At the r²SCAN level, Lu3AlO6 (Cmc21) shows a rms displacement at 298 K (Lu, a) of 0.061 Å, a rms displacement at 298 K (Lu, b) of 0.064 Å, a rms displacement at 298 K (Lu, c) of 0.061 Å, a rms displacement at 298 K (Al, a) of 0.068 Å, a rms displacement at 298 K (Al, b) of 0.062 Å and a rms displacement at 298 K (Al, c) of 0.056 Å.

According to r²SCAN, Pa6NpN12 (R-3) has a rms displacement along one axis at 298 K (Pa) of 0.052 Å, a rms displacement along one axis at 298 K (Np) of 0.048 Å and a rms displacement along one axis at 298 K (N) of 0.074 Å.

At the r2SCAN+rVV10 level, TiSnS3 (Pnma, No. 62) shows a mean on site force constant (Ti) of 125 N/m, a mean on site force constant (Sn) of 87 N/m and a mean on site force constant (S) of 119 N/m.

At the r2SCAN+rVV10 level, TiCl4 (P21/c) shows a vibrational free energy (50 K) of 34 meV/atom, a vibrational free energy (100 K) of 27 meV/atom, a vibrational free energy (200 K) of 2 meV/atom, a vibrational free energy (298 K) of -34 meV/atom, a vibrational free energy (600 K) of -183 meV/atom and a vibrational free energy (1000 K) of -440 meV/atom.